DFT results

Compound, Symmetry, Case, Theory, Result
W2Mo2S7Se, No. 156, -, PBE+D3(BJ), atomic volume 18 Å³ per atom
WVSi2, Pmc21, on the lattice of WTiSi2, DFT-PBE, magnetic moment per atom 0.2 μ_B/atom